DFT results

DFT (r2SCAN) run on YScAs2O8 (I-4m2) finished: E_f = -2.54 eV/atom
HSEsol run on orthorhombic YScPt4Zn6 (Immm) finished: computed band gap = 0.00 eV
hybrid DFT (HSE06) run on rhombohedral Pb4ZnSe2Te3 (R3m) finished: computed minimum direct band gap = 1.228 eV
DFT (PBEsol) run on tetragonal Ta4GeSi7 (P4mm) finished: electronic density of states near the Fermi level (within about 0.4 eV) = 0.281 states/eV per atom, polycrystalline shear modulus in the Voigt-Reuss-Hill approximation = 151.0 GPa, polycrystalline Young's modulus (Hill) = 357.8 GPa, elastic stiffness c11 = 429.0 GPa, elastic stiffness c12 = 4.82 GPa, elastic stiffness c13 = 107.4 GPa
rVV10+U run on tetragonal MnGa2S4 (I-4), -1.5% biaxial strain in the (001) plane finished: magnetic moment per atom = 0.71 μB/atom
r2SCAN+D3(BJ) run on Y2ScInN4 (P4/mmm), +1.5% biaxial strain in the (001) plane finished: V/N = 13.6 A^3/atom
rVV10 run on monoclinic KSnBrI2 (P21/m) finished: computed band gap = 2.11 eV
MACE-MPA-0 (machine-learned potential) run on orthorhombic NbVFe (Imma) finished: polycrystalline shear modulus in the Voigt-Reuss-Hill approximation = 70.98 GPa, polycrystalline Young's modulus (Hill) = 187.7 GPa, polycrystalline Poisson's ratio ν (Hill average) = 0.322, longitudinal sound velocity v_l (polycrystalline) = 5.902 km/s, isotropic aggregate V_S = 3.025 km/s, Debye temperature Θ_D from the average sound velocity = 416.1 K
hybrid DFT (HSE06) run on rhombohedral Ga2TeS (R3m) finished: E_f = -0.25 eV/atom
SCAN0 run on CuI (C2/m) finished: computed minimum direct band gap = 4.043 eV; vs experimental value: CuI (F-43m): band gap 3.1 eV (approximate value)
r2SCAN+D3(BJ) run on VS2 (R3m) finished: V/N = 17.4 A^3/atom
SevenNet-0 (machine-learned potential) run on L21 TaCo2Al, -0.75% biaxial strain in the (001) plane finished: lowest q = 0 optical phonon frequency ν_opt (minus sign if imaginary) = 37.21 cm⁻¹
DFT (PBEsol) run on monoclinic Ba2Sc2O5 (C2/m), on the lattice of Ba2In2O5 finished: static relative permittivity = 19.7
r2SCAN50 run on tetragonal Cu2ZnSnS4 (I-42m) finished: computed minimum direct band gap = 4.240 eV
DFT (r2SCAN) run on rhombohedral Zr3V3N4 (R32) finished: volumetric mass density = 6.673 g/cm3, mean distance to the closest neighbouring atom = 2.092 Å, unit-cell edge length a = 5.275 Å, length of lattice vector c = 14.95 Å, avg. NN distance at the V site (4 neighbors) = 2.055 Å
DFT-LDA run on Sn5S2Se2Te (R3m), +1.2% biaxial strain in the (10-10) plane finished: computed band gap = 0.17 eV
hybrid DFT (HSE06) run on monoclinic YScSeS (Cm) finished: electronic density of states near the Fermi level (within about 0.4 eV) = 0.203 states/eV per atom, enthalpy of mixing ΔH_mix from the R3m end members Sc2SeS and Y2SeS = 19.14 meV/atom
mBEEF run on tetragonal ZrNbRu (I4mm) finished: electronic density of states near the Fermi level (within about 0.2 eV) = 0.398 states/eV per atom, mean Fermi speed = 5.974 10⁵ m/s
DFT (r2SCAN) run on cubic Ba2ZrNbO6 (Fm-3m), at 2 GPa finished: V/N = 14.2 A^3/atom
DFT (PBEsol) run on rhombohedral Y2PdZnO6 (R-3) finished: lowest q = 0 optical phonon frequency ν_opt (minus sign if imaginary) = 123.7 cm⁻¹
optB88-vdW run on hexagonal V4GaC2As (P-6m2) finished: electronic density of states near the Fermi level (within about 0.2 eV) = 0.589 states/eV per atom
DFT (PBEsol) run on hexagonal Ti2AuAgAl2 (P-6m2) finished: elastic stiffness c33 = 178.2 GPa, elastic stiffness c44 = 49.78 GPa, direction-averaged Drude plasma frequency = 3.862 eV, intraband plasma energy for polarisation parallel to the basal plane = 2.399 eV, intraband plasma energy for polarisation parallel to the c axis = 5.765 eV, orientation-averaged ρλ product = 10.79 10⁻¹⁶ Ω m²
DFT (PBEsol) run on tetragonal ZrTiAgIn (P4mm) finished: E_f = -0.16 eV/atom
DFT (PBEsol) run on trigonal SrCa2S3 (P-3m1) finished: static relative permittivity = 11.7